crystal & case & functional & remark & core-level Ga 2p binding-energy shift (relative to its element's mean in the defect-free film) [eV] \\
\hline
low-density amorphous InGaZnO$_4$ (5.53 g/cm³) & Ga atom (neighbours O at 1.84, 1.86, 1.86 and 1.87 Å; nearest metal In at 3.01 Å; 2.39 Å from the defect) at interstitial H (charge +1; as a hydroxyl; nearest metals Ga at 2.4 Å, Ga at 2.5 Å, In at 2.7 Å, Ga at 2.8 Å and In at 3.5 Å) & r2SCAN ΔSCF & not checked against measurements; a learned potential made the glass; without the cell's charged background, about 0.2 eV higher per unit of positive charge & 0.39 \\